Simulation summary

With MACE-MPA-0 (machine-learned potential), we obtain for PtCuO3 [No. 148] an elastic constant C44 of 17.59 GPa, a Poisson's ratio (Hill average) of 0.366, a longitudinal speed of sound in a polycrystal of 3.862 km/s, a transverse speed of sound in a polycrystal of 1.776 km/s and an elastic Debye temperature of 266.2 K.
Calculations on Ni7Fe6V [No. 123] with PET-OMat-S (machine-learned potential) yield an elastic constant C44 of 120.9 GPa, a Poisson's ratio (Hill average) of 0.292, a longitudinal speed of sound in a polycrystal of 5.824 km/s, a transverse speed of sound in a polycrystal of 3.157 km/s and an elastic Debye temperature of 467.5 K.
With PET-MAD-S 1.6 (machine-learned potential), we obtain for Li2CaAsP [I4mm] an elastic constant C44 of 45.66 GPa, a Poisson's ratio (Hill average) of 0.153, a longitudinal speed of sound in a polycrystal of 6.060 km/s, a transverse speed of sound in a polycrystal of 3.879 km/s and an elastic Debye temperature of 483.5 K.
Calculations on Cd2Hg2S3Se [No. 123] with MACE-MPA-0 (machine-learned potential) yield an elastic constant C44 of 23.62 GPa, a Poisson's ratio (Hill average) of 0.335, a longitudinal speed of sound in a polycrystal of 3.594 km/s, a transverse speed of sound in a polycrystal of 1.790 km/s and an elastic Debye temperature of 212.9 K.
Calculations on ScMg2SbO6 [No. 146] with SevenNet-0 (machine-learned potential) yield an elastic constant C44 of 81.31 GPa, a Poisson's ratio (Hill average) of 0.283, a longitudinal speed of sound in a polycrystal of 7.551 km/s, a transverse speed of sound in a polycrystal of 4.152 km/s and an elastic Debye temperature of 612.9 K.
Calculations on Ga2AsBi [No. 122] with MACE-MPA-0 (machine-learned potential) yield an elastic constant C44 of 30.14 GPa, a Poisson's ratio (Hill average) of 0.293, a longitudinal speed of sound in a polycrystal of 3.511 km/s, a transverse speed of sound in a polycrystal of 1.900 km/s and an elastic Debye temperature of 207.7 K.
With PET-OMat-S (machine-learned potential), we obtain for In2Al5P3Bi4 [No. 160] an elastic constant C44 of 20.45 GPa, a Poisson's ratio (Hill average) of 0.293, a longitudinal speed of sound in a polycrystal of 3.779 km/s, a transverse speed of sound in a polycrystal of 2.044 km/s and an elastic Debye temperature of 220.4 K.
Calculations on InZrN2 [P4/mmm] (on the lattice of YZrN2) with PET-OMat-S (machine-learned potential) yield an elastic constant C44 of 39.25 GPa, a Poisson's ratio (Hill average) of 0.323, a longitudinal speed of sound in a polycrystal of 5.537 km/s, a transverse speed of sound in a polycrystal of 2.831 km/s and an elastic Debye temperature of 398.9 K.
Calculations on WZ indium monoarsenide with r2SCAN yield an elastic constant C44 of 23.06 GPa, a Poisson's ratio (Hill average) of 0.289, a Vickers hardness (empirical estimate) of 4.289 GPa, a longitudinal speed of sound in a polycrystal of 4.160 km/s, a transverse speed of sound in a polycrystal of 2.266 km/s and an elastic Debye temperature of 246.4 K. Measurements on InAs (F-43m) find a Poisson's ratio of 0.3, a longitudinal speed of sound of 4.28 km/s, a transverse speed of sound of 2.35 km/s and a Debye temperature of 249 K (bulk value). Measurements on InAs (sphalerite, F-43m) find a Vickers hardness of 3.3 GPa.
Calculations on CdHg2SeTe2 [No. 156] with Stillinger-Weber (force field) yield an elastic constant C44 of 16.24 GPa, a Poisson's ratio (Hill average) of 0.324, a longitudinal speed of sound in a polycrystal of 3.071 km/s, a transverse speed of sound in a polycrystal of 1.566 km/s and an elastic Debye temperature of 165.1 K.
Calculations on NbZr2CrN4 [No. 119] with PET-OMat-S (machine-learned potential) yield an elastic constant C44 of 68.66 GPa, a Poisson's ratio (Hill average) of 0.325, a longitudinal speed of sound in a polycrystal of 7.529 km/s, a transverse speed of sound in a polycrystal of 3.831 km/s and an elastic Debye temperature of 571.2 K.
Calculations on Mg4RbPAs2 [No. 123] with MACE-MPA-0 (machine-learned potential) yield an elastic constant C44 of 7.33 GPa, a Poisson's ratio (Hill average) of 0.249, a longitudinal speed of sound in a polycrystal of 3.821 km/s, a transverse speed of sound in a polycrystal of 2.208 km/s and an elastic Debye temperature of 247.9 K.
Calculations on Cu3Ag [P63/mmc] with MACE-MPA-0 (machine-learned potential) yield an elastic constant C44 of 29.04 GPa, a Poisson's ratio (Hill average) of 0.369, a longitudinal speed of sound in a polycrystal of 4.171 km/s, a transverse speed of sound in a polycrystal of 1.898 km/s and an elastic Debye temperature of 267.0 K.
Calculations on Co3Mn8Nb [No. 156] with r2SCAN (remark: doubtful) yield an elastic constant C44 of 57.36 GPa and a largest spin moment on one atom of 3.309 μB.
With LDA, we obtain for BiScTe [No. 129] an elastic constant C44 of 21.84 GPa, a Poisson's ratio (Hill average) of 0.306, a longitudinal speed of sound in a polycrystal of 3.722 km/s, a transverse speed of sound in a polycrystal of 1.967 km/s and an elastic Debye temperature of 220.7 K.
Calculations on AuNaTe [No. 194] with PET-MAD-S 1.6 (machine-learned potential) yield an elastic constant C44 of 5.16 GPa, a Poisson's ratio (Hill average) of 0.352, a longitudinal speed of sound in a polycrystal of 2.641 km/s, a transverse speed of sound in a polycrystal of 1.261 km/s and an elastic Debye temperature of 141.1 K.
Calculations on Cd2Mg2S3Se [No. 160] with PET-OMat-S (machine-learned potential) yield an elastic constant C44 of 15.10 GPa, a Poisson's ratio (Hill average) of 0.346, a longitudinal speed of sound in a polycrystal of 4.511 km/s, a transverse speed of sound in a polycrystal of 2.188 km/s and an elastic Debye temperature of 248.8 K.
With PET-OMat-S (machine-learned potential), we obtain for NiTiY2Si2 [No. 115] an elastic constant C44 of 46.73 GPa, a Poisson's ratio (Hill average) of 0.293, a longitudinal speed of sound in a polycrystal of 5.671 km/s, a transverse speed of sound in a polycrystal of 3.069 km/s and an elastic Debye temperature of 382.0 K.
Calculations on BiSnRb [No. 186] with SevenNet-0 (machine-learned potential) yield an elastic constant C44 of 5.50 GPa, a Poisson's ratio (Hill average) of 0.266, a longitudinal speed of sound in a polycrystal of 1.923 km/s, a transverse speed of sound in a polycrystal of 1.086 km/s and an elastic Debye temperature of 102.3 K.
Calculations on Pd2NiSn [P4/nmm] with PET-OMat-S (machine-learned potential) yield an elastic constant C44 of 66.41 GPa, a Poisson's ratio (Hill average) of 0.373, a longitudinal speed of sound in a polycrystal of 4.416 km/s, a transverse speed of sound in a polycrystal of 1.988 km/s and an elastic Debye temperature of 269.0 K.
Calculations on ordered HfTe0.5Se0.5 [No. 187] with SevenNet-l3i5 (machine-learned potential) yield an elastic constant C44 of 79.14 GPa, a Poisson's ratio (Hill average) of 0.280, a longitudinal speed of sound in a polycrystal of 4.220 km/s, a transverse speed of sound in a polycrystal of 2.331 km/s and an elastic Debye temperature of 279.0 K.
Calculations on B4P3Bi [No. 121] with PET-OMAD-S (machine-learned potential) yield an elastic constant C44 of 125.6 GPa, a Poisson's ratio (Hill average) of 0.197, a longitudinal speed of sound in a polycrystal of 7.202 km/s, a transverse speed of sound in a polycrystal of 4.424 km/s and an elastic Debye temperature of 615.5 K.
With PET-OMat-S (machine-learned potential), we obtain for D022-Ni3Ti an elastic constant C44 of 113.2 GPa, a Poisson's ratio (Hill average) of 0.311, a longitudinal speed of sound in a polycrystal of 6.083 km/s, a transverse speed of sound in a polycrystal of 3.183 km/s and an elastic Debye temperature of 466.6 K.
Calculations on Hf3Ga2 [P4/mbm] with PET-OMat-S (machine-learned potential) yield an elastic constant C44 of 98.12 GPa, a Poisson's ratio (Hill average) of 0.271, a longitudinal speed of sound in a polycrystal of 4.267 km/s, a transverse speed of sound in a polycrystal of 2.391 km/s and an elastic Debye temperature of 294.9 K.
Calculations on Ir4MnY2As3 [No. 115] with SevenNet-l3i5 (machine-learned potential) (remark: not the ground state; doubtful: it relaxed to a cell whose proportions differ from the given one's by over 8%) yield an elastic constant C44 of 37.31 GPa, a Poisson's ratio (Hill average) of 0.375, a longitudinal speed of sound in a polycrystal of 4.174 km/s, a transverse speed of sound in a polycrystal of 1.866 km/s and an elastic Debye temperature of 239.6 K.
With r2SCAN, we obtain for InCuIrZr [No. 216] an elastic constant C44 of 71.90 GPa, a Poisson's ratio (Hill average) of 0.379, a longitudinal speed of sound in a polycrystal of 4.450 km/s, a transverse speed of sound in a polycrystal of 1.963 km/s and an elastic Debye temperature of 256.7 K.
With HSE06, we obtain for Al5Pt2Co2Rh [No. 123] (remark: doubtful) an elastic constant C44 of 109.8 GPa, a Poisson's ratio (Hill average) of 0.298, a longitudinal speed of sound in a polycrystal of 5.436 km/s, a transverse speed of sound in a polycrystal of 2.917 km/s and an elastic Debye temperature of 410.4 K.
With EAM (force field), we obtain for Cu2Ag5 [No. 139] an elastic constant C44 of 51.74 GPa, a Poisson's ratio (Hill average) of 0.368, a longitudinal speed of sound in a polycrystal of 3.925 km/s, a transverse speed of sound in a polycrystal of 1.791 km/s and an elastic Debye temperature of 239.4 K.
Calculations on GaHfMg2 [No. 123] with MACE-MPA-0 (machine-learned potential) yield an elastic constant C44 of 65.31 GPa, a Poisson's ratio (Hill average) of 0.212, a longitudinal speed of sound in a polycrystal of 4.503 km/s, a transverse speed of sound in a polycrystal of 2.722 km/s and an elastic Debye temperature of 332.8 K.
Calculations on IrRhSrGe2 [No. 119] with PET-MAD-S 1.6 (machine-learned potential) yield an elastic constant C44 of 60.28 GPa, a Poisson's ratio (Hill average) of 0.209, a longitudinal speed of sound in a polycrystal of 4.289 km/s, a transverse speed of sound in a polycrystal of 2.602 km/s and an elastic Debye temperature of 319.8 K.
With PET-OMat-S+D3(BJ) (machine-learned potential), we obtain for InBiCl6 [No. 148] an elastic constant C44 of 21.36 GPa, a Poisson's ratio (Hill average) of 0.270, a longitudinal speed of sound in a polycrystal of 3.385 km/s, a transverse speed of sound in a polycrystal of 1.900 km/s and an elastic Debye temperature of 211.2 K.
With PET-OMat-S (machine-learned potential), we obtain for RhCo7 [P-6m2] an elastic constant C44 of 79.26 GPa, a Poisson's ratio (Hill average) of 0.253, a longitudinal speed of sound in a polycrystal of 5.354 km/s, a transverse speed of sound in a polycrystal of 3.080 km/s and an elastic Debye temperature of 453.3 K.